DFT results

NO2 in R-3, (10-14) surface | r²SCAN+rVV10 (remark: perhaps lowered by a distortion) | surface formation energy 0.21 J m⁻²
Cs<sub>5</sub>AgS<sub>2</sub>(101) surface in P2<sub>1</sub>/c, #14 | DFT (r2SCAN) | surface formation energy 0.19 J m⁻²
MnFe<sub>2</sub>IrB<sub>2</sub>(116) surface in I4<sub>1</sub>md, #109 | DFT (r2SCAN) | surface formation energy 2.45 J m⁻²
Ba2SrIrO6 in C2/m, (11-1) surface | DFT (r2SCAN) | surface formation energy 0.98 J m⁻²
FeRhAl<sub>2</sub>(102) surface in P4/mmm, #123 | DFT (PBEsol) | surface formation energy 2.31 J m⁻²
LaMoN<sub>3</sub>(110) surface in Pna2<sub>1</sub>, #33 | DFT (r2SCAN) | surface formation energy 1.35 J m⁻²
SnSiSe3 in Cc, (150) surface | r²SCAN+rVV10 | surface formation energy 0.20 J m⁻²
Sr<sub>2</sub>ReO<sub>4</sub>(110) surface in I4/m, #87 | DFT (r2SCAN) | surface formation energy 0.76 J m⁻²
BeB<sub>10</sub>C<sub>4</sub>(11-2) surface in C2, #5 | DFT (r2SCAN) (remark: may be polar) | surface formation energy 2.51 J m⁻²
SrFe2Si2 in I4/mmm, (105) surface, no spin | DFT (PBEsol) | surface formation energy 1.54 J m⁻²
Ni<sub>4</sub>RhIn(01-11) surface in P3m1, #156 | DFT (r2SCAN) | surface formation energy 1.69 J m⁻²
PbBiTe<sub>3</sub>(10-17) surface in R-3, #148 | r²SCAN+rVV10 (remark: perhaps lowered by a distortion) | surface formation energy 0.20 J m⁻²
titanium monohydride (TiH) in Fm-3m, #225, (111)-oriented surface | DFT (r2SCAN) | surface formation energy 1.66 J m⁻²
Mn<sub>6</sub>WO<sub>12</sub>(10-10) surface in R-3, #148 | DFT (r2SCAN) | surface formation energy 0.71 J m⁻²
LiCu<sub>3</sub>Ti<sub>2</sub>O<sub>6</sub>(100) surface in C2/m, #12 | DFT (r2SCAN) | surface formation energy 0.70 J m⁻²
C14 Laves phase NbFe<sub>2</sub>(20-23) surface in P6<sub>3</sub>/mmc, #194 | DFT (r2SCAN) | surface formation energy 2.75 J m⁻²